r²SCAN+SOC predicts that a neutral vacant palladium site (Va_{Pd}) in PdPtHfSc [F-43m] (32-atom supercell, referenced to the pure elements) (remark: doubtful: it includes the strain energy of another functional's geometry) has a formation energy of 1.72 eV.
HSE gives bromine on the iodine site (Br_{I}) in a sheet of PtAcI (doped with 12.5% bromine) a calculated widest gap near the Fermi level of 0.936 eV and a calculated gap between filled and empty levels of 0.936 eV.
HSE predicts that CoLa3(100) [Pnma] (film thickness 6.9 Å) has a work function of 2.70 eV.
HISS gives Nb6NiAu [Pm-3] a density of states within about 0.4 eV of the Fermi level of 0.935 states/eV per atom.
PBEsol+DMFT gives Co3Mo(100) [Pmmn] (film thickness 4.0 Å) a largest lasting moment of a d shell in the paramagnet of 0.505 μB, a largest instantaneous moment of a d shell of 1.838 μB and a mass enhancement of the quasiparticles of 1.810.
r²SCAN gives Mo2VTiN4(11-20) [P3m1] (film thickness 5.6 Å) a density of states within about 0.2 eV of the Fermi level of 0.612 states/eV per atom.
LDA+U gives cadmium on the magnesium site (Cd_{Mg}) in double perovskite La2MgGeO6 (1/4 substitution) a calculated widest gap near the Fermi level of 4.002 eV and a calculated gap between filled and empty levels of 4.002 eV.
GGA-PBEsol gives Al2FeSc [P4/mmm] a lattice constant a of 2.931 Å and a lattice constant c of 6.953 Å.
HISS+SOC predicts that NbW2TiO8(100) [Cmmm] (film thickness 10.1 Å) (remark: doubtful: it includes the strain energy of another functional's geometry) has a surface energy of 1.16 J/m2.
r²SCAN gives silver on the niobium site (Ag_{Nb}) in AlRu2Nb [Fm-3m] (1/8 substitution) a density of states within about 0.4 eV of the Fermi level of 0.295 states/eV per atom.
LDA gives neutral interstitial cobalt (Co_{i}) in CoHfSi [Pnma] (24-atom supercell, referenced to the pure elements) (remark: doubtful: it includes the strain energy of another functional's geometry) a formation energy of 1.51 eV.
r²SCAN+SOC predicts that the (100) surface of Sr3AsBi [Pmmn] (7.2 Å film) has an ionization energy of 3.55 eV.
N12 predicts that a neutral vacant iron site (Va_{Fe}) in Ba3Fe3Si2TaO14 [P321] (46-atom supercell) (remark: not the ground state) has a net spin moment of the cell of 22 μB and a largest spin moment on one atom of 3.819 μB.
r²SCAN+SOC predicts that Ga3Zr5 [P6_3/mcm] has a density of states within about 0.4 eV of the Fermi level of 0.864 states/eV per atom.
HISS gives Mg2GeSiO6(010) [P2_1/c] (film thickness 7.6 Å) a calculated smallest direct gap of 5.518 eV.
vdW-DF-C09 predicts that RbGeF2Cl [P2_1/m] (remark: doubtful) has a hole mass (harmonic mean over directions) of 1.290 m_e.
GGA-PBEsol gives Al3Ir6Nb2Si [I4mm] a volume of 14.0 Å³/atom.
HSE06+D3(BJ) gives a neutral Sn-on-S antisite (site 9 of 9) in TiSn4S9Se [P1] (30-atom cell) a calculated widest gap near the Fermi level of 0.612 eV and a calculated gap between filled and empty levels of 0.429 eV.
SG4 predicts that ordered Hf0.2Zr0.8C(110) [I4/mmm] (film thickness 9.3 Å) has a work function of 3.87 eV.
HSE06+D3 gives a two-dimensional crystal of ZnSn4MgO6 [Cm] (1 monolayer) a calculated smallest direct gap of 3.264 eV.
PET-OMAD-S (machine-learned potential) predicts that a neutral vacant tin site (Va_{Sn}) in Sn2AgPd9 [P4/mmm] (24-atom supercell, referenced to the pure elements) has a formation energy of 3.84 eV.
GGA-PBEsol gives the (110) surface of Cs2KRhF6 [Fm-3m] (12.7 Å film) an ionization energy of 4.40 eV.
HSE predicts that InAuZr(110) [F-43m] (film thickness 6.8 Å) has a calculated band gap of 0.00 eV.
GGA-PBEsol predicts that AlGaIn4N3As3 [Cm] has a formation energy of -0.06 eV/atom.
GGA-PBEsol predicts that BiSnSe3 [P2_1/m] has a formation energy of -0.34 eV/atom.
HSE06+BSE predicts that H3SeBr [R3m] has a binding energy of the lowest direct exciton of 0.645 eV, an energy of the lowest bright exciton of 4.764 eV and a refractive index at 589 nm with excitons of 2.282.
r²SCAN+SOC gives silicon on the aluminum site (Si_{Al}) in Al2Co [P4/mmm] (1/16 substitution) a density of states within about 0.4 eV of the Fermi level of 0.420 states/eV per atom.
r²SCAN gives Au3Pd13 [Amm2] a density of states within about 0.4 eV of the Fermi level of 1.473 states/eV per atom.
GGA-PBEsol predicts that Rh4Ir5(001) [Immm] (film thickness 17.1 Å) has a density of states within about 0.2 eV of the Fermi level of 1.124 states/eV per atom.
HSE gives BeCs4P2(11-20) [R-3m] (film thickness 12.0 Å) a mean distance to the nearest neighbour of 2.823 Å, a distance between the film's outermost nuclei of 9.659 Å and a shortest distance between two atoms of 1.992 Å.
r²SCAN predicts that a neutral iridium-on-magnesium antisite (Ir_{Mg}) in Ir3Nb2Mg [P4/mmm] (24-atom supercell) has a density of states within about 0.4 eV of the Fermi level of 0.877 states/eV per atom.
PET-OMat-S+D3(BJ) (machine-learned potential) predicts that a neutral Lu vacancy (site 2 of 2) in Lu2Te3 [Fddd] (40-atom cell, Te-rich) has a formation energy of 1.83 eV.